| Crystal | Symmetry | Method | Result |
|---|---|---|---|
| KPd(SO4)2 | C2/m | r2SCAN shifted to the HSE06 gap | n(589 nm) at 39° from the a axis 1.85; index of refraction at 589 nm for light polarized 36° from the c-axis 2.06; n (E ∥ b, λ = 589 nm) 2.09 |
| K4Cm2(CO3)3F4 | C2 | r2SCAN shifted to the HSE06 gap | n(589 nm) at 32° from the a axis 1.52; index of refraction at 589 nm for light polarized 45° from the c-axis 1.63; n (E ∥ b, λ = 589 nm) 1.63 |
| Na(O2)2 | P4/mbm | r2SCAN shifted to the HSE06 gap | refractive index for 589 nm light polarised normal to the c axis 2.38; n_c(589 nm) 1.85 |
| TlYBeF6 | P2_1/m | r2SCAN shifted to the HSE06 gap + SOC | n(589 nm) at 42° from the a axis 1.64; index of refraction at 589 nm for light polarized 19° from the c-axis 1.65; n (E ∥ b, λ = 589 nm) 1.66 |
| C17H18O3 | P-1 | r2SCAN+rVV10 shifted to the HSE06 gap | refractive index at 589 nm in a direction 5° from the b axis 1.59; n(589 nm) at 15° from the a axis 1.80; index of refraction at 589 nm for light polarized 13° from the c-axis 1.93 |
| C11H17F3N2O2 | P-1 | r2SCAN+rVV10 shifted to the HSE06 gap | refractive index at 589 nm in a direction 36° from the b axis 1.53; index of refraction at 589 nm for light polarized 42° from the c-axis 1.59; n(589 nm) at 17° from the a axis 1.82 |
| LiMgVO4 | Cmcm | r2SCAN shifted to the HSE06 gap | refractive index for 589 nm light polarised parallel to the a-axis 1.94; n (E ∥ b, λ = 589 nm) 2.01; n_c(589 nm) 2.00 |
| C30H28F4N12O6 | P-1 | r2SCAN+rVV10 shifted to the HSE06 gap | refractive index at 589 nm in a direction 29° from the b axis 1.59; n(589 nm) at 39° from the a axis 1.70; index of refraction at 589 nm for light polarized 29° from the c-axis 1.79 |